Simulation summary

Crystal  Symmetry  Functional  Electrons per atom (filled shells, Sc 3d)  Electrons per atom (filled shells, C 2p)  Band centre from the Fermi level (filled shells, C 2p) [eV]  Electrons per atom (filled shells, As 4s)  Band centre from the Fermi level (filled shells, As 4s) [eV]  Electrons per atom (filled shells, As 4p)
Sc6C3As  P21/m  DFT (r2SCAN)  1.8  3.5  -2.54  1.6  -11.50  4.1